First-principles data

Hf6NiSe2 (space group P-62m) / PET-OMat-S (machine-learned potential) / ΔEf: -0.6 eV per atom
Ru5Ni2Al7 (space group P4/mmm, no. 123) / PBEsol / c33: 337.8 GPa / c44: 120.9 GPa / Poisson's ratio (Voigt–Reuss–Hill average): 0.271
MgCdZn2Te4 (space group P3m1, no. 156), (11-20) slab, 6.6 Å film / LDA / ionization potential (IP): 5.7 eV
K2CdSiTe4, thin film exposing the (100) face, about 13 Å thick (on the ordered crystal's own axes), with Se for the outermost Te / HSE06 / theoretical minimum direct band gap: 2.387 eV
neptunium dihydride (NpH2) (space group Fm-3m, no. 225), neptunium-site titanium (Ti(Np)), 1 in 8 / r2SCAN (remark: not the ground state; doubtful: the cells may be in different spin or electronic states, so their differences needn't come from the stated change) / density of states within about 0.4 eV of the Fermi energy: 0.370 states/eV per atom / spin polarization near the Fermi level: 23.26 % / net μ_spin per cell: 29.4 μB / largest local spin magnetic moment μ_spin: 3.297 μB
Ti4Fe2Ir4Pd2ZnGa3 (space group Fmm2, no. 42) / HISS / theoretical bandgap energy: 0.0 eV
AuAgSb (space group F-43m, no. 216) / HSE06 (remark: doubtful: it includes the strain energy of another functional's geometry) / ΔEf: 0.0 eV per atom
Mg2ScZrAu2Ag2 (space group P-4m2, no. 115), zirconium-site sodium (Na(Zr)), 1 in 4 / AM05 (remark: doubtful: it includes the strain energy of another functional's geometry) / substitution energy: 1.0 eV